amorphous indium gallium zinc oxide with an atomic ratio of In:Ga:Zn = 10:1:1, O atom (bonded to 4 In at 2.12 to 2.21 Å), defect-free, quenched sample 6
functional: r2SCAN with semicore states
remark: such values missed their lab check; a learned potential made the glass
¹⁷O C_Q: 2.09 MHz

As vacancy near the Al2O3/Ga-terminated GaAs(001) interface, 1.7 Å into the GaAs from interface 1, the upper cation-terminated (001) face of GaAs against Al2O3
functional: r2SCAN
remark: one site in one model; shallow levels aren't counted; includes a wider rearrangement of the stack
stable charge state q at EF = EV (GaAs): 1 e
equilibrium charge state with EF at the conduction band edge of GaAs: -1 e

decomposition of the NH adsorbate to H and N adatoms on mixed Al/Ru-terminated RuAl(110)
functional: optB88-vdW//rev-vdW-DF2
remark: not checked against measurements
reaction energy for separately adsorbed reactants and products: -0.08 eV

aluminum nitride, (V(N) + Ge(Al)) complex, charge -1, spin 1/2, about Cs symmetry, nucleus: N with 4 Al at 1.89 to 1.98 Å, 1.98 Å from the atom with the most spin, mean of 2 alike
functional: DD-PBE0 on HSE06 geometries
remark: this charge is never the stable one
isotropic hyperfine parameter A_iso of ¹⁴N: 18.0 MHz
dipolar hyperfine coupling T of ¹⁴N (A∥ = A_iso + 2T): 1.29 MHz
¹⁴N nuclear quadrupole coupling constant: 0.46 MHz
net spin within the atom's Voronoi cell: 0.034 electrons